Computed values

[DFT (r2SCAN)] NpPtMg2O8 in Cmmm, orthorhombic: magnitude of the spin contribution to the platinum magnetic moment in the presence of SOC = 0.39 Bohr magnetons, magnitude of the spin contribution to the neptunium magnetic moment in the presence of SOC = 0.82 Bohr magnetons
[DFT (r2SCAN)] In7Ni4La3 in C2/m, monoclinic: imaginary dielectric function ε2 (interband only) at 0.5 eV = 76, imaginary dielectric function ε2 (interband only) at 0.75 eV = 59, imaginary dielectric function ε2 (interband only) at 1 eV = 48, imaginary dielectric function ε2 (interband only) at 1.25 eV = 35, imaginary dielectric function ε2 (interband only) at 1.5 eV = 29, imaginary dielectric function ε2 (interband only) at 2 eV = 17
[DFT (r2SCAN)] InPtRh in P63/mmc, hexagonal: average Bader volume of Rh = 16.4 Å^3, average Bader volume of Pt = 18.5 Å^3, average Bader volume of In = 13.9 Å^3
[DFT (r2SCAN)] GaScCa2Se5 in Cmc21, orthorhombic: scandium electric field gradient (Vzz) = 0.56 ×10²¹ V/m², EFG asymmetry parameter η at the Sc site = 0.51, size of the Sc NMR quadrupolar coupling CQ = 2.97 MHz, maximum scandium nuclear quadrupole resonance (NQR) frequency = 0.618 MHz, gallium electric field gradient (Vzz) = -4.58 ×10²¹ V/m², EFG asymmetry parameter η at the Ga site = 0.74
[DFT (r2SCAN)] BaCa2Au3 in Cmmm: ħω_p = 5.10 eV, root-mean-square Fermi velocity = 6.57 ×10⁵ m/s, ρ0λ product = 13.2 ×10⁻¹⁶ Ω m², lowest Drude plasma frequency = 4.84 eV, plasma frequency along the direction where it is highest = 5.26 eV, ρλ product along the best axis = 12.5 ×10⁻¹⁶ Ω m²
[DFT (r2SCAN)] InIr2Zr2 in P4/mbm, tetragonal: zirconium electric field gradient (Vzz) = 9.73 ×10²¹ V/m², EFG asymmetry parameter η at the Zr site = 0.45, size of the Zr NMR quadrupolar coupling CQ = 41.4 MHz, maximum zirconium nuclear quadrupole resonance (NQR) frequency = 12.0 MHz, indium electric field gradient (Vzz) = 6.66 ×10²¹ V/m², EFG asymmetry parameter η at the In site = 0.00
[hybrid DFT (HSE06)] InTl2CsCl4 in P2/m, monoclinic: calculated Eg^dir = 3.06 eV, calculated band gap with SOC = 2.90 eV, calculated direct gap Eg,dir with spin-orbit coupling included = 2.90 eV
[r2SCAN+rVV10] ScLiTeSe in P3m1, trigonal: calculated direct gap Eg,dir with spin-orbit coupling included = 1.44 eV